SrRh2Al8 (space group Pbam, no. 55) by DFT-r2SCAN => electron occupation of the 4d subshell per rhodium atom 8.5, barycentre of the filled part of the Rh 4d band referenced to the Fermi energy -3.68 eV, electron occupation of the 3p subshell per aluminum atom 2.2, barycentre of the filled part of the Al 3p band referenced to the Fermi energy -3.61 eV
RhPd3Si4 (space group Pm) by DFT-r2SCAN => electron occupation of the 4d subshell per rhodium atom 8.4, barycentre of the filled part of the Rh 4d band referenced to the Fermi energy -3.61 eV, electron occupation of the 4d subshell per palladium atom 9.2, barycentre of the filled part of the Pd 4d band referenced to the Fermi energy -4.56 eV, electron occupation of the 3p subshell per silicon atom 2.7, barycentre of the filled part of the Si 3p band referenced to the Fermi energy -4.42 eV
RaAc2PdO5 (space group P4/mbm) by DFT-r2SCAN => electron occupation of the 2p subshell per oxygen atom 4.8, occupied O 2p band center relative to the valence band maximum -2.21 eV
TiCo4Ir (space group F-43m, no. 216) by DFT-r2SCAN => electron occupation of the 3d subshell per titanium atom 3.0, barycentre of the filled part of the Ti 3d band referenced to the Fermi energy -2.34 eV, electron occupation of the 3d subshell per cobalt atom 7.7, barycentre of the filled part of the Co 3d band referenced to the Fermi energy -3.16 eV, electron occupation of the 5d subshell per iridium atom 8.1, barycentre of the filled part of the Ir 5d band referenced to the Fermi energy -3.24 eV
Au3In3Sb (space group R-3, no. 148) by DFT-r2SCAN => electron occupation of the 5s subshell per antimony atom 1.8, barycentre of the filled part of the Sb 5s band referenced to the Fermi energy -9.06 eV, electron occupation of the 5p subshell per antimony atom 3.3, barycentre of the filled part of the Sb 5p band referenced to the Fermi energy -3.58 eV
C16H14N2O4Zn (space group P-1) by r²SCAN+rVV10 => electron occupation of the 2p subshell per carbon atom 2.7, occupied C 2p band center relative to the valence band maximum -4.92 eV, electron occupation of the 2p subshell per oxygen atom 4.8, occupied O 2p band center relative to the valence band maximum -2.85 eV
La2AuAl (space group P4/mmm) by DFT-r2SCAN => electron occupation of the 3p subshell per aluminum atom 2.0, barycentre of the filled part of the Al 3p band referenced to the Fermi energy -1.37 eV
Ba4Zn3Si (space group Pmm2, no. 25) by DFT-r2SCAN => electron occupation of the 5p subshell per barium atom 6.0, barycentre of the filled part of the Ba 5p band referenced to the Fermi energy -14.33 eV, electron occupation of the 3d subshell per zinc atom 10, barycentre of the filled part of the Zn 3d band referenced to the Fermi energy -7.32 eV, electron occupation of the 3p subshell per silicon atom 4.2, barycentre of the filled part of the Si 3p band referenced to the Fermi energy -1.97 eV
CoPtP (space group P4/nmm, no. 129) by DFT-r2SCAN => electron occupation of the 3d subshell per cobalt atom 8.0, barycentre of the filled part of the Co 3d band referenced to the Fermi energy -2.49 eV, electron occupation of the 5d subshell per platinum atom 8.9, barycentre of the filled part of the Pt 5d band referenced to the Fermi energy -4.19 eV, electron occupation of the 3p subshell per phosphorus atom 3.6, barycentre of the filled part of the P 3p band referenced to the Fermi energy -6.37 eV
GdCu2Zn3 (space group P6/mmm) by DFT-r2SCAN => electron occupation of the 3d subshell per zinc atom 10, barycentre of the filled part of the Zn 3d band referenced to the Fermi energy -7.46 eV
Rb2CuVCl6 (space group P-3m1, no. 164) by r²SCAN+U+rVV10 => electron occupation of the 3p subshell per chlorine atom 5.6, occupied Cl 3p band center relative to the valence band maximum -3.69 eV
C4H12O10Sr (space group P-1) by r²SCAN+rVV10 => electron occupation of the 1s subshell per hydrogen atom 0.4, occupied H 1s band center relative to the valence band maximum -6.54 eV, electron occupation of the 2p subshell per carbon atom 2.2, occupied C 2p band center relative to the valence band maximum -5.63 eV, electron occupation of the 2p subshell per oxygen atom 4.9, occupied O 2p band center relative to the valence band maximum -3.48 eV